| Crystal | Symmetry | Method | Hill shear modulus [GPa] | VRH-averaged elastic modulus E [GPa] | Elastic stiffness coefficient c11 [GPa] | Elastic stiffness coefficient c12 [GPa] | Elastic stiffness coefficient c13 [GPa] | Elastic stiffness coefficient c33 [GPa] |
|---|---|---|---|---|---|---|---|---|
| hexagonal BaCuAs | P6̄m2 | PBEsol | 37.04 | 91.92 | 122.5 | 39.37 | 28.62 | 98.60 |